Computed values

Q: What does r²SCAN+rVV10 give for the etch step (*O)2(*SiH)SiF + HF(g) → (*O)2SiF2 + *SiH2 (HF breaking the Si-Si dimer bond; O inserted in two of its back bonds) on Si(100)-(2×1):H with one H on each dimer atom (surface area of 1.18 nm² per cell)?
A: The Si-F distance of the newly formed bond in the product is 1.57 Å and the Si-H distance of the newly formed bond in the product is 1.49 Å.